Computed values

We ran PBEsol+SOC on NbSi2O6 in P-31m (+1.5% uniaxial strain along [0001]) and found that its average DOS within approximately ±0.2 eV of the Fermi level is 0.603 states/eV per atom. We ran optB88-vdW on Cu2AuSn in R3m (at 2.5 GPa) and found that its average DOS within approximately ±0.2 eV of the Fermi level is 0.240 states/eV per atom. When hexagonal CoPdNi6 in #187 is calculated with OFR2, the average DOS within approximately ±0.2 eV of the Fermi level is 1.661 states/eV per atom, the spin polarization near the Fermi level is -79.97 % and the largest local spin magnetic moment μ_spin is 1.865 μB. We ran r²SCAN+SOC on TaW4Cr4 in I4/mmm (+2% biaxial strain in the (001) plane) and found that its average DOS within approximately ±0.2 eV of the Fermi level is 0.491 states/eV per atom. When trigonal Mg2Y3Al in #164 (keeping the Mg2Y3In lattice) is calculated with r²SCAN, the average DOS within approximately ±0.2 eV of the Fermi level is 0.843 states/eV per atom, the isotropic shear modulus μ (Hill approximation) is 32.22 GPa, the VRH-averaged elastic modulus E is 77.98 GPa, the second-order elastic constant C11 is 102.6 GPa, the second-order elastic constant C12 is 22.84 GPa and the second-order elastic constant C13 is 10.11 GPa. We ran LDA on tetragonal Ca2MgCu4Ga3 in #115 and found that its average DOS within approximately ±0.2 eV of the Fermi level is 0.454 states/eV per atom. When orthorhombic LaZn4 in #63 (sheared by +3.6% between the [001] and [100] axes) is calculated with r²SCAN, the average DOS within approximately ±0.2 eV of the Fermi level is 0.545 states/eV per atom, the energy difference ΔE with respect to the unstrained lattice is 4.291 meV per atom and the shear stress τ is 1.915 GPa. When tetragonal Ti3MoAl2 in #123 (6 GPa) is calculated with LAK, the average DOS within approximately ±0.2 eV of the Fermi level is 0.598 states/eV per atom. We ran LDA on cubic BaVS3 in #221 and found that its average DOS within approximately ±0.2 eV of the Fermi level is 0.562 states/eV per atom and its spin polarization near the Fermi level is 16.05 %. We ran r²SCAN on hexagonal RuCo5Cu2 in #187 (sheared by +3.38% between the [11-20] and [0001] axes) and found that its average DOS within approximately ±0.2 eV of the Fermi level is 0.849 states/eV per atom, its spin polarization near the Fermi level is -52.12 % and its largest local spin magnetic moment μ_spin is 1.854 μB. We ran r²SCAN on tetragonal FeSc2Si2 in #127 (keeping the FeTi2Si2 lattice) and found that its average DOS within approximately ±0.2 eV of the Fermi level is 0.549 states/eV per atom, its spin polarization near the Fermi level is 13.23 % and its largest local spin magnetic moment μ_spin is 1.570 μB. When Ga5As2Sb3 in R3m (+1.5% biaxial strain in the (0001) plane, other dimensions held) is calculated with vdW-DF, the average DOS within approximately ±0.2 eV of the Fermi level is 0.063 states/eV per atom, the energy difference ΔE with respect to the unstrained lattice is 4.198 meV per atom and the mean in-plane stress σ_∥ (positive = tensile) is 1.431 GPa.